Simulation summary

DD-PBE0 on HSE06 geometries gives Tc on Ge's site in rutile GeO2 (P42/mnm) (charge +1, spin 1, about C2h symmetry, nucleus: Ge with 6 O at 1.85 to 1.91 Å, 3.48 Å from the atom with the most spin, mean of 4 alike) (remark: the ground state is unsure; the isotropic part lacks core polarization) an isotropic ⁷³Ge hyperfine coupling a of -1.95 MHz and an axial ⁷³Ge hyperfine coupling b (A∥ = a + 2b) of -0.20 MHz.

RPBE on rescaled r²SCAN geometries predicts that the V_C–O complex in trigonal Ta2C (P-3m1) (O adjacent to 6 Ta, relative to the defect-free crystal and gas-phase O2, pure C as reservoir for the removed C) (remark: not checked against measurements) has a solution energy (without zero-point energy) of -0.74 eV and a solution energy (with zero-point energy from r2SCAN) of -0.71 eV.

r²SCAN ΔSCF on r²SCAN+rVV10 geometries predicts that a C atom (in C2H5; bonded to 3 H and C; 2.4 Å above the adsorbate-free surface's top heavy atom) of reacted AlEt3 (split into C2H5Al (on Ga and N) and 2 × C2H5 (on Ga)) on clean GaN(10-10) surface (coverage = 1.01/nm2) (remark: not checked against measurements; other products may be lower) has a core-level C 1s binding-energy shift (relative to C bonded to 3 H and C in gaseous AlEt3) of -0.85 eV, an initial-state part of the C 1s shift (relative to C bonded to 3 H and C in gaseous AlEt3) of 0.69 eV and a final-state (screening) part of the C 1s shift (relative to C bonded to 3 H and C in gaseous AlEt3) of -1.54 eV.

r²SCAN+rVV10 gives vacancy-compensated Ga-doped Pca2₁ Hf0.5Zr0.5O2, Ga on 12.5% of cation sites and vacancies on 3.12% of O sites (+2% biaxial strain relative to the polar phase's (001) plane, lowest-energy orientation for this phase, one Hf14Zr14Ga4O62 SQS cell) an effective coordination number of Ga of 5.1, a mean bond length of Ga of 1.962 Å, an effective coordination number of Hf of 6.2, a mean bond length of Hf of 2.116 Å, an effective coordination number of Zr of 6.3 and a mean bond length of Zr of 2.135 Å.

DFT (r2SCAN) predicts that Si on As's site next to a vacancy of As in zinc-blende GaAs (F-43m) (in its lowest form at each charge) (remark: the pair may not be bound) has a transition level above valence band (0/-2) of 0.81 eV, a pressure coefficient of the transition level's height above the valence band (0/-2) of -52 meV/GPa and a pressure coefficient of the transition level's depth below the conduction band (0/-2) of 162 meV/GPa.

r²SCAN molecular dynamics gives the recoil ejection of HfF from the surface of (-111) surface of monoclinic HfO2, originally clean, then F-substituted (O replaced by 2 F, 0.8 per nm²) (outward-normal kick to the whole HfF group incl. shared ligands, 5 Hf-O, 1 Hf-F and 1 F-Hf bonds to the surface, Hf 1.23 Å below the highest atom, 1.31 nm² cell, 0 K, one trajectory, 19.28 eV recoil, departing fragment = kicked atoms plus ligands that stayed on them, minus any that broke away) (remark: may be off, as the trajectory didn't conserve energy well) a greatest force pulling the departing fragment back of 7.08 eV/Å and a rise of the departing fragment at the greatest force of 1.10 Å.

transition-state theory on HSE06-D3(BJ)//r²SCAN+rVV10 with a ωB97M-V cluster correction gives the etch step (*N)2(*NH)Si(OH) + HCl(g) → (*N)2(*NH)SiCl + H2O(g) (HCl replacing OH) on β-phase Si3N4 (0001) surface functionalized with NH2 at 6.0 groups/nm² and NH at 6.0 groups/nm² (cell area 1.50 nm²) (remark: r2SCAN+rVV10 missed its lab check on barriers; a higher saddle may lie on the way; a proton is already shared or passed in the adsorbed state) a log10 of the rate constant of crossing the barrier in s⁻¹ (from the adsorbed state, 25 °C) of -27.1, a log10 of the rate constant of crossing the barrier in s⁻¹ (from the adsorbed state, 250 °C) of -9.7 and a log10 of the rate constant of crossing the barrier in s⁻¹ (from the adsorbed state, 600 °C) of -0.4.

RPBE at r²SCAN's lattice gives a B_Ge-V_Si pair in zincblende SiGe (ordered alloy, q = -1, C3v) (remark: the ground state's spin is unsure; another spin is lower in r2SCAN) a mean distance from B to 3 Si neighbours (for the defect's B, 64-site cell, one k-point) of 2.026 Å.